Computed values

| crystal | symmetry | system | method | remark | result |
|---|---|---|---|---|---|
| (010) ordered Ga0.25Al0.75N surface | Pm, #6 | outermost layer GaAlN2, subsurface Al2N2, from the bulk band edges | r²SCAN | - | valence band maximum below the vacuum level 6.26 eV |
| Bi2Mg4O9 | P-3c1, #165 | magnesium vacancy, site 4d at 1/3 2/3 0.31, in equilibrium with the phases into which the crystal would decompose | r2SCAN with HSE06 band edges | further charges may be stable | formation energy at the VBM for charge state +3 0.67 eV; formation energy at the VBM for charge state +2 1.50 eV; formation energy at the VBM for charge state +1 2.34 eV; formation energy at the VBM for charge state 0 3.83 eV; formation energy at the VBM for charge state -1 5.23 eV; formation energy at the VBM for charge state -2 6.92 eV |
| sinoite (Si2N2O) | - | vacancy-oxygen pair (V(N)–O(N)) | HSE | some electrons of O_N(-3) may be the host's own; v_N can rearrange into a lower defect | binding energy of the complex (Fermi energy at the conduction band edge, > 0 is attractive) -0.72 eV |
| (10-11) Hf2SnC MAX phase surface | - | outermost layer Hf, subsurface C | r²SCAN | - | electron work function 3.60 eV |
| FeVTe4 | C2/m | - | r2SCAN+rVV10 | - | E_exf 22.9 meV/Å^2; E_exfol/atom 92 meV/atom; Fermi-level DOS of the isolated layer 0.57 per eV per atom; single-layer work function Φ 4.96 eV; M_tot (monolayer) 3.88 μB per formula unit |
| YIrF6 | R-3 | interstitial H | r2SCAN with HSE06 band edges | - | (1-/1+) thermodynamic transition level above the valence band edge 1.55 eV; (1-/1+) thermodynamic transition level below the conduction band edge 2.94 eV |
| (100) BaIrSn3 surface | I4mm, #107 | outermost layer BaIrSn3, subsurface BaIrSn3 | r²SCAN | - | specific surface energy 0.76 J/m² |
| Y6Ge3SeS2 | C2/m | neutral Y vacancy, site 4i at 0.17 0 0.58, Y-rich | r²SCAN | - | formation energy E_f 4.43 eV |
| B2 RuSi | - | In at infinite dilution | r²SCAN | it replaces Si; with a chemical potential of -1.3 eV for the replaced atom | solution energy referenced to the solute's elemental chemical potential 0.55 eV |
| rhombohedral LiTaO3 | R3c, #161 | diffusion of interstitial aluminum, 3+ charge state | r²SCAN | - | energy barrier for migration within the (0 0 1) plane 2.49 eV; activation barrier for 3D migration (upper bound) 2.66 eV |
| (110) LaPd surface | Cmcm, #63 | outermost layer Pd, subsurface La | r²SCAN | - | specific surface energy 1.05 J/m² |
| AlP0.969N0.031 | F-43m, #216 | substitutionally disordered alloy | HSE | - | calculated band-gap energy (incl. SOC) 2.21 eV; calculated band gap bowing parameter 4.21 eV |
| B6Sb | R-3m, #166 | boron–antimony anti-site defect pair, charge: 0 | r²SCAN | - | energy cost of swapping two nearby atoms 3.36 eV |
| DyNi2Ga3 | P6/mmm, #191 | Mn at infinite dilution | r²SCAN | it replaces Ga; with a chemical potential of -0.51 eV for the replaced atom | solution energy referenced to the solute's elemental chemical potential -0.16 eV |
| Y0.25Bi0.75VO4 | I41/amd, #141 | substitutionally disordered alloy | HSE | - | calculated band-gap energy (incl. SOC) 3.83 eV; calculated band gap bowing parameter 1.11 eV; band gap bowing with SOC 1.31 eV |
| (110) Ag3Hf2F14 surface | P-1, #2 | outermost layer F, subsurface Ag, from the bulk band edges | r²SCAN | - | valence band maximum below the vacuum level 8.32 eV |
| heazlewoodite (Ni3S2) | - | (11-20) face, outermost layer 2 S, subsurface 2 Ni | r²SCAN | - | electron work function 5.63 eV |
| Si | - | substitutional oxygen impurity | r2SCAN with HSE06 band edges | further charges may be stable | unpaired-electron count n_unp at a net charge of 0 0.00; unpaired-electron count n_unp at a net charge of -1 1 |
| (100) C4H8CuN4O8 surface | C2/c, #15 | outermost layer H2O3, subsurface N and O, from the bulk band edges | r2SCAN+rVV10 | - | electron affinity χ 5.25 eV |
| (10-1) BiSb3S6 surface | P21/m, #11 | outermost layer Sb, subsurface S and S | r2SCAN+rVV10 | - | direction-averaged surface stress (tensile positive) 0.5 N/m |
| stibnite Sb2S3 | - | substitutional tin impurity at the antimony site, site 4c at 0.35 0.25 0.97 | HSE | - | (1-/1+) thermodynamic transition level above the valence band edge 0.68 eV; (1-/1+) thermodynamic transition level below the conduction band edge 1.15 eV |
| CuSbS3 | R-3 | W on Sb's site | r2SCAN+rVV10 with HSE06 band edges | - | zero-phonon transition energy for hole capture by the q = 0 defect 0.63 eV; lattice relaxation energy for hole capture by the 0 charge state 0.08 eV; luminescence peak if a centre of charge 0 captures a hole radiatively 0.55 eV; emission linewidth at 300 K for hole capture by the 0 charge state 0.15 eV |
| m-HfO2 | - | silicon-calcium pair (Si(Hf)–Ca(Hf)) | HSE | the host may rearrange around Ca_Hf–Si_Hf(+1); a lower state of Ca_Hf–Si_Hf(+1) may be missing; shallow levels aren't counted | highest stable charge state 1 e |
| Cu3Al | Pmmn, #59 | copper vacancy migration, path: the easiest | r2SCAN on a learned potential's paths | - | migration barrier 0.93 eV |